First-principles data

crystal	system	method	remark	log10 uptake rate on W(110) minus log10 uptake rate on Si3N4 at 250 °C	log10 uptake rate on W(110) minus log10 uptake rate on Si3N4 at 350 °C
bare W(110) surface versus an amorphous Si3N4 surface with 4.3 NH2 per nm² and 4.3 NH per nm²	initial uptake of Hf(NO3)4 after the inhibitor (dimethylamino)trimethylsilane (100 Pa; a layer with a one-molecule gap in each cell wherever it stays), precursor at 10 Pa	transition-state theory on rev-vdW-DF2//r2SCAN+rVV10 (no better than guessing on published processes)	this method missed its lab check on sticking probabilities; first steps on ideal surfaces, not a film's selectivity; one patch of a glass that a learned potential made; the slab has a lower form; this approach missed its lab check on selectivity; uptake on Si3N4 may be too high; uptake on W(110) may be too high	2.7	3.4